Calculations on an O atom (bonded to 2 In and 2 Zn; 3.69 Å from the defect) at an O vacancy holding one H (charge -1; as H on metal; the missing O was bonded to 2 In and 2 Zn; nearest metals Zn at 1.9 Å, In at 2.1 Å, In at 2.3 Å, Zn at 2.7 Å and Zn at 3.2 Å) in amorphous In-Zn mixed oxide with a molar In-to-Zn ratio of 1:2 with HSE06 on r2SCAN geometries (remark: such values missed their lab check; a learned potential made the glass; it may ionize in a larger cell; metals trap two of the electrons, and in HSE06 such forms are almost never as stable as charge +1) yield an oxygen-17 quadrupolar coupling C_Q of 1.30 MHz.
Calculations on a Fe$_{Hf}$ center in ordered Hf$_{0.5}$Zr$_{0.5}$O$_2$ (Pc) (polar orthorhombic phase, Hf and Zr in alternate (001) planes, charge +1, spin 5/2, about C1 symmetry, nucleus: O with 1 Fe at 1.88 Å, 1 Hf at 2.11 Å and 1 Zr at 2.23 Å, 1.88 Å from the atom with the most spin) with DD-PBE0 on HSE06 geometries (remark: a lower, rearranged state exists) yield a Fermi contact hyperfine coupling a$_{iso}$ of ¹⁷O of -4.85 MHz, an axial component of the ¹⁷O hyperfine tensor, (A∥ − A$_{iso}$)/2 of -4.43 MHz, a ¹⁷O quadrupolar coupling constant C$_Q$ of -5.01 MHz and a net spin within the atom's Voronoi cell of 0.077 electrons.
With r2SCAN, we obtain for an extra Mo atom in amorphous SrTiO3 (charge +6, mean over cells' lowest sites) (remark: this method missed its lab check; a learned potential made the glass) a nearest-neighbor distance of Mo of 1.77 Å.
Calculations on 4H-SiC (P63mc) with Tl on 2.78% of the Si sites (1.3×10²¹ cm⁻³) (periodic array of neutral dopants, site beside 4 C (hexagonal), at the undoped r2SCAN lattice, site symmetry 3m, no spin-orbit coupling) with TASK on r2SCAN geometries (remark: not checked against measurements; another form is close in energy, and other methods may prefer it; its carriers are neither clearly free nor bound) yield a change in CBM energy due to doping, with the host atom cores as reference of 0.117 eV, a spectral weight retained by the conduction band edge of 95 %, a thallium character of the conduction band edge of 1.4 % and a spin splitting at the bottom of the conduction band (E$_{minority}$ − E$_{majority}$) of 0.012 eV.
With ωB97M-V//r2SCAN+rVV10, we obtain for the reaction Hf(NMe2)2* + F* + HNMe2(g) → Hf(NMe2)3* + HF(g) at a top Hf atom (originally bonded to 6 F) on HfF$_4$ in amorphous form (surface area of 1.39 nm² per cell) (remark: not checked against measurements; a state may be metastable; one site of one small amorphous model) a ΔE$_{rxn}$ for the ligand-uptake step of 1.05 eV.
With PBEsol on HSE06 geometries, we obtain for C on O's site next to S on O's site in β-Ga2O3 (C2/m) (charge +1, spin 1/2, on the O site with 3 Ga at a mean 1.91 Å and the O site with 3 Ga at a mean 1.91 Å, about C1 symmetry, nucleus: Ga with 5 O at 1.92 to 2.02 Å, 2.64 Å from the atom with the most spin) (remark: this charge is never the stable one; the isotropic part lacks core polarization) an isotropic hf interaction constant a of ⁶⁹Ga of 73.9 MHz and a ⁶⁹Ga anisotropic hyperfine parameter b (A∥ = a + 2b) of 7.77 MHz.
Calculations on the recoil ejection of H from the surface of Si(100)-(2×1) with H-saturated dimers (1 H on each dimer Si) (θ = 50° from the outward normal, φ random over open azimuths, highest atom H bound to the surface by 1 H-Si bond, 1.18 nm² cell, T = 0 K) with r2SCAN molecular dynamics (remark: not checked against measurements) yield an estimated final outward KE of ejected H following a recoil of 4.711 eV of 0.07 eV, an estimated final outward KE of ejected H following a recoil of 6.043 eV of 0.54 eV and an estimated final outward KE of ejected H following a recoil of 8.105 eV of 1.32 eV.
Calculations on the hydrolytic Si-O bond cleavage in Si(SiH$_3$)$_3$-OH, representing silicon, by water in water (microsolvated by 3 additional waters, in pure water, associative channel) with DLPNO-CCSD(T)/CBS//B3LYP-D4 plus ωB97M-V/SMD solvation (remark: this method missed its lab check) yield a Gibbs energy of activation at 25 °C taken as the largest increase from the reactants or any preceding minimum of 115.7 kJ/mol and a per-bond log10 TST rate (rate in s⁻¹) in water alone at T = 25 °C of -7.5.
With optB88-vdW//rev-vdW-DF2, we obtain for the dissociation of adsorbed Rh(cod)(Cp) into adsorbed Rh(cyclo[CCHCHCHCH])(cod) and adsorbed H on Rh(100) (cod: 1,5-cyclooctadiene) (remark: the same calculation in rev-vdW-DF2 missed its lab check) an intrinsic activation energy of the surface step, from the adsorbed reactant of 0.80 eV and an apparent activation barrier, referenced to the gas-phase reactant of -1.16 eV.
With RPBE//rev-vdW-DF2, we obtain for AlH3(N(CH3)3) adsorbed on Al/Co-terminated CoAl(110) precovered with 17.6 Co per nm² (in-plane cell area 0.91 nm²) (remark: the same calculation in rev-vdW-DF2 missed its lab check on clean surfaces; may include the slab's own magnetism; an adsorbed state may be short-lived; it may split as it lands) a chemisorption or physisorption energy (negative if bound) of -1.83 eV and a ΔE$_{ads}$ relative to the clean surface (positive = weaker adsorption) of 0.65 eV.
Calculations on wurtzite ZnO with Na on 25% of the cation sites and In on 25% of the cation sites (stress-free, one quasi-random Zn24Na12In12O48 cell) with r2SCAN+rVV10 yield an average Bader charge of Zn of 1.27 e, an average Bader charge of Na of 0.86 e, an average Bader charge of In of 1.85 e and an average Bader charge of O of -1.31 e.
Calculations on an In atom (with a share of the trapped electrons; neighbours O at 2.07, 2.18, 2.34 and 2.47 Å; nearest metal Ga at 2.64 Å; 1.81 Å from the defect) at an O vacancy (charge 0; the missing O was bonded to 1 In, 1 Ga and 1 Zn; nearest metals Ga at 1.5 Å, In at 1.8 Å, Zn at 2.5 Å, Ga at 3.3 Å and Ga at 3.5 Å) in In-Ga-Zn oxide (amorphous, 1:4:1 metal atomic ratio) with r2SCAN (remark: a learned potential made the glass) yield a n$_s$(defect) − n$_s$(no defect) within the same atom's sphere of 0.14.
Calculations on near-interface V_O, monoclinic ZrO$_2$(001) on amorphous SiO$_2$ (d = 0.8 Å from interface 2 into the monoclinic ZrO$_2$ layer, site with 2 Zr nearest neighbours) with HSE06 (remark: one site in one model) yield a net spin magnetic moment in charge state +1 of 1 Bohr magnetons, a smallest Zr-Zr interatomic distance across the vacant site (charge state +1) of 3.85 Å and a largest atomic Hirshfeld spin population, on Zr, charge state +1 of 0.45 Bohr magnetons.
With TASK on r2SCAN geometries, we obtain for cubic ZnS (F-43m) containing 1.6×10²¹ cm⁻³ substitutional Br on S sites (6.25% site fraction) (regularly spaced neutral dopants, constrained to the pristine r2SCAN cell, no SO coupling) (remark: not checked against measurements) a shift of the valence band maximum on doping, referenced to the host atomic cores of -0.078 eV, a spectral weight retained by the valence band edge of 95 %, a Br contribution to the valence band maximum of 1.9 %, a change in CBM energy due to doping, with the host atom cores as reference of -0.199 eV, a spectral weight retained by the conduction band edge of 84 % and a bromine character of the conduction band edge of 0.9 %.
Calculations on an O atom (bonded to 3 Hf at 2.00 to 2.15 Å; 2.8 Å from the defect's centre; 3.1 Å into the amorphous HfO2 from the electrode's outer plane) at interstitial N (0.9 Å outside the electrode's outer plane) in a stack of amorphous HfO$_2$ sandwiched between two Pt(111) electrodes with r2SCAN ΔSCF (remark: atoms' shifts narrowly missed their lab check; one small model of the interface; the stack has a lower, rebuilt form) yield an O 1s binding energy shift with respect to the same atom without the defect of -0.03 eV.
With PBEsol ΔSCF on r2SCAN+rVV10 geometries, we obtain for a surface Ta atom (bonded to 5 N, and to Cl of the adsorbate; 0.7 Å below the adsorbate-free surface's top heavy atom; one of 2 alike) beside intact adsorbed TiCl4 on clean c-TaN(100) with a distorted structure (adsorbate coverage of 0.65 per nm²) (remark: its lab check passed, but had no case like this; the thin slab distorts; the surface is metastable, as it has a lower form; the slab is probably too thin, so it may be 0.4 eV off; its calibration, in a metal, may not carry over) a binding energy of the Ta 4f7/2 photoemission line (zero at the Fermi level, calibrated using one measured line) of 23.92 eV.
Calculations on the reaction RuF5* + H* → RuF4* + HF* on Ru/Si-terminated CsCl-type RuSi(110) precovered with 10.3 H per nm² (0.97 nm² cell) with rev-vdW-DF2 (remark: the barrier may be far too high, as the path may not begin at the reactant's lowest pose; the surface itself rearranges; the layer rearranges into a higher form than its reference, and a lower one may exist; a lower path, on which other bonds change too, may exist) yield a Ru-F separation at the saddle point for the dissociating bond of 2.29 Å, a TS F···H distance (bond formation) of 1.27 Å, an abs(ν$_{imag}$) at the TS, rigid slab of 991 1/cm, a total net Bader charge of the adsorbed species in the TS geometry of -1.82 e and a ZPE(TS) − ZPE(reactant state) of -0.05 eV.
With HSE06, we obtain for Nb on Hf's site next to Si on Hf's site in monoclinic HfO2 (P21/c) (net spin 1 μB at charge 0 and 2 μB at charge -1, in a metastable form at charge -1) (remark: the host also self-traps holes; such energies were too low in their lab check) an E$_{em}$ for hole capture at q = -1 (vertical, if radiative) of 4.11 eV.
With DD-r2SCAN, we obtain for Na on Mg's site next to Ti on Mg's site in MgO (Fm-3m) (in its lowest form at each charge) (remark: not checked against measurements) a donor level (0/+) above E$_v$ of 4.27 eV, a pressure coefficient of ε(+1/0) − E$_V$ of 5 meV/GPa and a pressure coefficient of the depth of the (+1/0) charge transition level below the conduction band edge of 60 meV/GPa.
Calculations on P21/c Hf$_{0.5}$Zr$_{0.5}$O$_2$ (lattice-matched to the polar phase's (011) plane under -2% biaxial strain, own minimum-energy orientation, cation disorder from a single Hf$_{16}$Zr$_{16}$O$_{64}$ SQS) with HSE06 on r2SCAN+rVV10 geometries (remark: not checked against measurements) yield a total energy relative to the ferroelectric orthorhombic (Pca2_1) film of -71.8 meV per formula unit.
Calculations on an O atom (bonded to 2 Ga and 1 Zn; 3.52 Å from the defect) at an O vacancy holding one H (charge -1; as H on metal; the missing O was bonded to 2 Ga and 2 Zn; nearest metals Zn at 1.6 Å, Ga at 1.8 Å, Ga at 2.1 Å, Zn at 2.2 Å and Ga at 3.2 Å) in amorphous Ga-Zn mixed oxide with a molar Ga-to-Zn ratio of 5:1 with r2SCAN (remark: such values missed their lab check; a learned potential made the glass; metals trap two of the electrons) yield an oxygen-17 quadrupolar coupling C_Q of -2.45 MHz and an asymmetry parameter η of the electric field gradient tensor of 0.82.
Calculations on an O atom (bonded to 3 Ga; 2.83 Å from the defect) at an O vacancy with one H 2.9 Å away (charge -1; as H on metal; the missing O was bonded to 4 Ga; the metals nearest to the vacant site are Ga at 1.4 Å, Ga at 1.5 Å, Ga at 2.4 Å, Ga at 3.5 Å and Ga at 3.8 Å) in amorphous In-Ga mixed oxide with a molar In-to-Ga ratio of 1:5 with r2SCAN (remark: such values missed their lab check; a learned potential made the glass; metals trap two of the electrons, and in HSE06 such forms are almost never as stable as charge +1) yield an oxygen-17 quadrupolar coupling C_Q of 5.58 MHz and an asymmetry parameter η of the electric field gradient tensor of 0.34.
Calculations on an N atom (in C4H11NSi; bonded to 2 C and Si, and to Ir of the surface) of reacted SiH3(NEt2) (split into C4H11NSi (on Ir and O), OH (with O from the slab, with no bond to the surface) and H (on Ir)) on Ir(111)-(2×2)-O (θ = 1/4, fcc sites) (adsorbate coverage of 0.98 per nm²) with r2SCAN ΔSCF on r2SCAN+rVV10 geometries (remark: not checked against measurements; other products may be lower) yield a core-level N 1s binding-energy shift (relative to N bonded to 2 C and Si in gaseous SiH3(NEt2), after adding the adsorbate-free surface's work function) of 0.13 eV, an initial-state part of the N 1s shift (relative to N bonded to 2 C and Si in gaseous SiH3(NEt2), after adding the adsorbate-free surface's work function) of 2.99 eV and a final-state (screening) part of the N 1s shift (relative to N bonded to 2 C and Si in gaseous SiH3(NEt2), after adding the adsorbate-free surface's work function) of -2.86 eV.
Calculations on Ru substituting for Co at the coincidence interface of Si-terminated CoSi2(111) with Ru(0001) (one solute per 0.86 nm² of interface, lattice-matched at 7:13 surface cells with a 5.2° twist, mismatch strain of 2% and 2% taken up by Ru) with r2SCAN (remark: this method missed its lab check; an idealized interface, with no sites tried inside the Ru; the conductor would break within itself first) yield a free-surface minus interface segregation energy per solute atom (Rice-Wang, negative = embrittling), with the solute on the Ru fracture surface of 3.44 eV and a change in work of separation per area for cleavage that leaves the solute on ruthenium of 0.64 J/m^2.